Simulation summary

Tm4Ni2C5 in Pmm2
functional: r2SCAN
density: 9.61 g/cm³
energy above competing phases: -29 meV/atom
states at Fermi level: 0.21 per eV per atom